Computed values

1. clean NiSi(010) slab (Miller indices referred to the Pnma cell with b shortest), F atom (bonded to Ta, and to Ni of the surface) of intact adsorbed TaF5, at a coverage of 0.89/nm²: r2SCAN ΔSCF on r2SCAN+rVV10 geometries (remark: not checked against measurements; the thin slab distorts; the surface is metastable, as it has a lower form; partly dissociated, with a bond stretched by over 18%; at best metastable, as a reacted form is lower) ΔE_B(F 1s) + Φ(adsorbate-free surface), relative to the average over 5 F bonded to Ta in gaseous TaF5 -3.36 eV, initial-state part of the F 1s shift (relative to F bonded to Ta in gaseous TaF5, a mean over 5 such atoms, after adding the adsorbate-free surface's work function) -0.55 eV, final-state (screening) part of the F 1s shift (relative to F bonded to Ta in gaseous TaF5, a mean over 5 such atoms, after adding the adsorbate-free surface's work function) -2.81 eV
2. bare monoclinic HfO2(001), F atom (bonded to 2 Hf of the surface) of reacted F2 (split into 2 × F (on Hf)), coverage 0.95 per nm²: PBEsol ΔSCF on r2SCAN+rVV10 geometries (remark: not checked against measurements; the surface is metastable, as it has a lower form; other products may be lower) F 1s BE shift (reference: F attached to F in F2 vapor) -5.79 eV
3. rutile TiO2 [P42/mnm], F on O's site next to a vacancy of Ti, charge -3, atom: F with 2 Ti at 1.95 to 2.02 Å, part of the defect: HSE06 ΔSCF on r2SCAN geometries (remark: such values missed their lab check, which had only other elements) F 1s core-level binding energy shift relative to substitutional F on the O site in charge state +1 -0.75 eV
4. CH3-terminated amorphous SiO2 (4.1 Si-CH3 nm⁻²), F atom (in C4F5; bonded to C; F-C 1.30 Å) of reacted hexafluorobutadiene (split into C5H3F5 (with CH3 from the slab, with no bond to the surface) and F (on Si)), at a coverage of 0.69/nm²: PBEsol ΔSCF on r2SCAN+rVV10 geometries (remark: not checked against measurements; one small patch, and a learned potential made the glass; other products may be lower) F 1s BE shift from gas-phase C4F6 F bonded to C with a 1.35 Å F–C bond -0.15 eV
5. bare GaN (10-10) substrate, F atom (bonded to Ga of the surface; F-surface Ga 1.78 Å) of reacted SF6 (split into F3S (on N), F (on N) and 2 × F (on Ga)), at a coverage of 1.01/nm²: HSE06 ΔSCF on r2SCAN+rVV10 geometries (remark: not checked against measurements; other products may be lower) ΔBE(F 1s) vs. F bonded to S in SF6(g) -6.39 eV
6. pristine (-111) facet of m-ZrO2, F atom (in C4F4; bonded to C; F-C 1.30 Å) of reacted hexafluorobutadiene (split into C4F4 (on O and Zr) and 2 × F (on Zr)), at a coverage of 0.75/nm²: HSE06 ΔSCF on r2SCAN+rVV10 geometries (remark: not checked against measurements; other products may be lower) F 1s BE shift from gas-phase C4F6 F bonded to C with a 1.31 Å F–C bond -1.41 eV
7. Co(0001) (clean surface), F atom (bonded to 3 Co of the surface) of adsorbed atomic F, at a coverage of 1.19/nm²: r2SCAN ΔSCF on r2SCAN+rVV10 geometries (remark: not checked against measurements) F 1s BE shift (after adding the work function of the surface without adsorbates, reference: F attached to H in HF vapor) -5.52 eV, F 1s BE shift, initial-state part (adsorbate-free surface WF added, reference: F bonded to H in gas-phase HF) 0.18 eV, F 1s BE shift due to final-state effects, referenced to F bound to H in HF vapor (WF of the adsorbate-free surface added to the BE) -5.70 eV
8. hydroxylated wurtzite ZnO(0001) surface with 5.6 OH per nm² in bridge sites, F atom (bonded to Zn of the surface; accepting an H bond from O) of reacted NF3 (split into NO (with O from the slab, on O) and 3 × F (on Zn)), at a coverage of 0.92/nm²: PBEsol ΔSCF on r2SCAN+rVV10 geometries (remark: not checked against measurements; the slab has an unscreened polarization field; other products may be lower) ΔBE(F 1s) vs. F bonded to N in NF3(g) -7.79 eV
9. Mo(110), with half a layer of O in threefold hollows (2×1), F atom (bonded to 3 Mo of the surface; one of 2 alike) of reacted ClF3 (split into Cl (on Mo) and 3 × F (on Mo)), coverage 0.89 per nm²: r2SCAN ΔSCF on r2SCAN+rVV10 geometries (remark: not checked against measurements; other products may be lower) ΔE_B(F 1s) + Φ(adsorbate-free surface), relative to the average over 3 F bonded to Cl in gaseous ClF3 -3.55 eV, initial-state part of the F 1s shift (relative to F bonded to Cl in gaseous ClF3, a mean over 3 such atoms, after adding the adsorbate-free surface's work function) -0.43 eV, final-state (screening) part of the F 1s shift (relative to F bonded to Cl in gaseous ClF3, a mean over 3 such atoms, after adding the adsorbate-free surface's work function) -3.12 eV